Simulation summary

ordered Ta₀.₅Nb₀.₅S₁.₂₅Te₀.₇₅ [Cm, No. 8] by r²SCAN+D3(BJ)-ATM (remark: doubtful: it includes the strain energy of another functional's geometry) → energy of formation -0.93 eV per atom